Calculated properties

Calculations on a sheet of Bi5SbSeTe8 with r2SCAN yield a hole mass (harmonic mean over directions) of 0.651 m_e.
Calculations on Ba2HfPbO6 (P4/mmm, no. 123) (-1.2% uniaxial strain along [001]) with PBE (remark: doubtful) yield a hole mass (harmonic mean over directions) of 1.551 m_e.
Calculations on BaSrHf2O6 (Amm2, no. 38) with WC (remark: doubtful) yield a hole mass (harmonic mean over directions) of 1.201 m_e.
Calculations on InGa2AlSe4 (P3m1, no. 156) with PBE+D3(BJ) yield a hole mass (harmonic mean over directions) of 0.281 m_e.
Calculations on β-pearl ash (C2/c, no. 15) (+1.5% uniaxial strain along [010], other dimensions held) with PBE (remark: doubtful) yield a hole mass (harmonic mean over directions) of 4.506 m_e.
Calculations on Al2NP (P-6m2, no. 187) with vdW-DF-cx yield a hole mass (harmonic mean over directions) of 1.269 m_e.
With GFN1-xTB (tight binding), we obtain for willemite-II silicon nitride (I-43d, no. 220) (-0.75% uniaxial strain along [111]) (remark: doubtful) a hole mass (harmonic mean over directions) of 2.409 m_e.
With r2SCAN, we obtain for Rb2AgInF6 (Fm-3m) (on the lattice of Cs2AgInF6) (remark: doubtful) a hole mass (harmonic mean over directions) of 2.140 m_e.
Calculations on W3MoO12 (P4) (-3% biaxial strain in the (001) plane) with PW91+U yield a hole mass (harmonic mean over directions) of 1.302 m_e.
Calculations on LuYAl2O6 (Imm2) with PBEsol yield a hole mass (harmonic mean over directions) of 1.025 m_e.
With PBEsol, we obtain for ScInO3 (I4/mcm) a hole mass (harmonic mean over directions) of 0.762 m_e.
With RPBE, we obtain for MoSeS (P-6m2) (+1.5% biaxial strain in the (0001) plane) a hole mass (harmonic mean over directions) of 0.766 m_e.
Calculations on demicheleite-(Br) (bismuth sulfide bromide) (+3.6% uniaxial strain along [010], other dimensions held) with LDA (remark: doubtful) yield a hole mass (harmonic mean over directions) of 1.419 m_e.
With PBEsol, we obtain for SrAl2ZrO6 (P4/mmm) (at 4 GPa) a hole mass (harmonic mean over directions) of 0.761 m_e.
With r2SCAN, we obtain for InGa2AlSb4 (Pmm2, no. 25) a hole mass (harmonic mean over directions) of 0.087 m_e.
Calculations on titanium orthosilicate (TiSiO4) (F-43m, no. 216) (+3.6% shear strain between [110] and [001]) with PW91 (remark: doubtful) yield a hole mass (harmonic mean over directions) of 1.551 m_e.